{"compound": "clean (110)-oriented GaAs surface", "system": "surface As atom (bonded to 3 Ga, and to Si of the adsorbate; 0.3 Å below the adsorbate-free surface's top heavy atom) beside the adsorbed product of the step Si2Cl6 → SiCl3* + SiCl3* (SiCl3 = trichlorosilyl), adsorbate coverage of 0.74 per nm²", "method": "HSE06 ΔSCF on r2SCAN+rVV10 geometries", "remark": "its lab check passed, but had no case like this; the product may have lower forms", "ΔEB(As 3d5/2) relative to the substrate line [eV]": 0.76}